DFT results

Calculations on the C<sub>i</sub> defect in monoclinic hafnium oxide (spin magnetic moments of 0 and 1 μB in charge states 0 and -1, respectively, metastable in charge state 0) with r²SCAN (remark: one charge is never the lowest (negative U); the host also self-traps holes; such values missed their lab check) yield an emission width at 0 K (hole capture at charge -1) of 0.55 eV.
Calculations on the Pt<sub>Si</sub> defect in beta-silicon nitride (net spin moment: 1 μB for charge -1, 0 μB for charge -2) with r²SCAN (remark: the spin is unsure; such values missed their lab check) yield an emission width at 0 K (electron capture at charge -1) of 0.45 eV and an emission width at 0 K (hole capture at charge -2) of 0.49 eV.
Calculations on a nearest-neighbor V<sub>Si</sub>–Sn<sub>Si</sub> pair in diamond cubic silicon [Fd-3m, cubic] (net spin moment: 2 μB for charge 0, 1 μB for charge -1) with r²SCAN (remark: it has rearranged away from the named sites; the spin is unsure; such values missed their lab check) yield an emission width at 0 K (electron capture at charge 0) of 0.07 eV and an emission width at 0 K (hole capture at charge -1) of 0.07 eV.
With DD-r²SCAN, we obtain for the Cd<sub>Si</sub> defect in 4H-silicon carbide (Si_h site, net magnetic moment 1 μB when the charge is -1 and 0 μB when it is -2) (remark: such values missed their lab check) an emission width at 0 K (electron capture at charge -1) of 0.39 eV and an emission width at 0 K (hole capture at charge -2) of 0.35 eV.
Calculations on Sb on N's site in wurtzite GaN [P63mc] (net spin 1 μB at charge +1 and 0 μB at charge 0) with DD-r²SCAN (remark: such values missed their lab check) yield an emission width at 0 K (electron capture at charge +1) of 0.40 eV and an emission width at 0 K (hole capture at charge 0) of 0.36 eV.
With HISS, we obtain for the Os<sub>Al</sub> defect in alpha-alumina (spin magnetic moments of 1 and 2 μB in charge states -4 and -5, respectively, metastable in charge state -4) (remark: one charge is never the lowest (negative U); the same atoms are lower as another defect; an unsure charge correction; such values missed their lab check) an emission width at 0 K (hole capture at charge -5) of 0.62 eV.